First-principles data

[r2SCAN+D3(BJ)] CuAsSe₂ (Pnma, #62), Mn-for-Cu substitution (MnCu), dopant: Mn, 12.5% (remark: doubtful: the moment doesn't fit the electron count, so bands are partly filled on this k-mesh): net μ_spin per cell = 4.915 μ_B, maximum atom-resolved spin moment = 4.301 μ_B
[PBEsol] Ta-Pd-Cu compound TaPd₆Cu₅, (010) surface slab, ~12 Å thick ({110} of the parent tetragonal lattice), outermost Cu replaced by Ni: electron spin polarization in an energy window around E_F = -31.04 %
[PBEsol+D3(BJ)] ordered Sn₀.₅Ge₀.₅ (P2₁, #4), (100)-oriented surface, 12.6 Å slab, dangling bonds saturated with H: VBM depth below vacuum = 4.77 eV
[HSE06] Au-In-Bi compound AuInBi (P3m1, #156), (112̄0)-oriented surface, 4.7 Å thick layer: electronic density of states near the Fermi level (within about 0.2 eV) = 0.448 states/eV per atom
[rev-vdW-DF2] LaTa6Sn6 (P6/mmm), neutral Sn vacancy (site 1 of 3), 26-atom cell: electronic density of states near the Fermi level (within about 0.4 eV) = 0.568 states/eV per atom
[r2SCAN] dittmarite-type KH₂CoPO₅, neutral H vacancy (VH), calculated in a cell of 40 atoms: average outward relaxation of the first-neighbor shell around the defect = 0.146 Å, maximum host-atom displacement = 0.249 Å
[MS1] TiZr₂GeO₈ (Cmm2, #35), N-for-O substitution (NO) (site 1 of 4), 1 of 16 replaced: calculated largest E_g near the Fermi energy = 1.891 eV, calculated E_LUMO − E_HOMO = 1.891 eV
[r2SCAN] ordered Zr₀.₄Ti₀.₆N (Immm, #71), (010)-oriented surface, 8.8 Å thick layer: E_surf = 1.50 J/m2
[r2SCAN] Ca₂PtGe₃ (calcium platinum germanide) (P6/mmm, #191), Ga-for-Ge substitution (GaGe), 1 of 12 replaced: a-axis lattice constant = 8.467 Å, c-axis length = 4.232 Å, ⟨d_NN⟩ (dopant site, 3-fold coordination) = 2.433 Å, per-atom volume change ΔV/V_0 = 0.407 %
[r2SCAN+SOC] Ta₁₅ScNb₁₄C₁₅ (tantalum scandium niobium carbide) (P31m, #157): electronic density of states near the Fermi level (within about 0.4 eV) = 0.340 states/eV per atom
[LDA] Mg₄Ag₃Ge (magnesium silver germanide) (R3̄m, #166), (112̄0)-oriented surface, 11.6 Å thick layer: calculated bandgap = 0.00 eV
[r2SCAN+rVV10] molybdenum diphosphide (MoP₂) (Cmc2₁, #36), Li-for-Mo substitution (LiMo), 1 of 12 replaced: electronic density of states near the Fermi level (within about 0.4 eV) = 0.194 states/eV per atom
[HSE06] silver antimony telluride (AgSbTe₂) (C2/m, #12), (010)-oriented surface, 8.6 Å thick layer (remark: doubtful: it includes the strain energy of another functional's geometry): E_surf = 0.21 J/m2
[r2SCAN+SOC] Ti-Ir-Ga compound TiIr₂Ga (P4/mmm, #123), Al-for-Ga substitution (AlGa), 1 of 8 replaced: electronic density of states near the Fermi level (within about 0.4 eV) = 0.469 states/eV per atom
[PBEsol] Th₂N₂S (P3̄m1, #164), (112̄0)-oriented surface, 4.0 Å thick layer: E_surf = 1.24 J/m2
[PBEsol] Zn₃Si₂GeP₆ (C2, #5): polycrystalline longitudinal sound velocity = 6.558 km/s, transverse sound velocity v_t of the polycrystalline aggregate = 3.759 km/s, Debye temperature from elastic constants = 466.0 K
[PBEsol] Ra₂GeO₄ (I4/mmm, #139) (remark: without LO-TO splitting): highest Γ-point phonon frequency = 527 cm-1
[PBEsol] Zr2Au2In (P42/mnm): C33 = 230.1 GPa, C44 = 70.29 GPa, Poisson's ratio from the Hill-averaged bulk and shear moduli = 0.308, polycrystalline longitudinal sound velocity = 4.388 km/s, transverse sound velocity v_t of the polycrystalline aggregate = 2.313 km/s, Debye temperature from elastic constants = 284.4 K
[r2SCAN+D3(BJ)] PtTaSSe₃ (P3m1, #156), neutral Se vacancy (VSe) (site 3 of 3), relative to the pure elements, supercell of 24 atoms: energy of formation = 1.95 eV
[vdW-DF-cx] SrMg₂As₂ (strontium magnesium arsenide) (P3̄m1, #164), (112̄0)-oriented surface, 8.8 Å thick layer: VBM depth below vacuum = 4.06 eV
[WC] gallium vanadate (GaVO₄) (Cmcm, #63), Sn-for-Ga substitution (Sn_Ga), 1 of 6 replaced: net μ_spin per cell = 0.999 μ_B, maximum atom-resolved spin moment = 0.193 μ_B
[MACE-MPA-0+D3(BJ) (machine-learned potential)] SnHf₂S₃Se₃ (P3m1, #156), Al-for-Sn substitution (AlSn), 1 of 4 replaced: substitution energy E_sub = -0.88 eV
[r2SCAN] Zr5Ga3 (I4/mcm), (101) surface, 4.8 Å film: E_surf = 1.68 J/m2
[HSE06] Y₂Ru₃CoSi₄ (yttrium ruthenium cobalt silicide) (P4̄m2, #115), Ir-for-Co substitution (IrCo), 1 of 4 replaced: electronic density of states near the Fermi level (within about 0.4 eV) = 0.320 states/eV per atom